Computed values

monoclinic PbSi2Ge3 (space group Cm) / MACE-MPA-0 (machine-learned potential) / shear modulus (Hill average) 24.14 GPa / Young's modulus (Hill average) 63.08 GPa
tetragonal Pb2HfTiO6 (space group P4/mmm) / GGA-PBE (remark: doubtful: it includes the strain energy of another functional's geometry) / energy of formation -2.41 eV/atom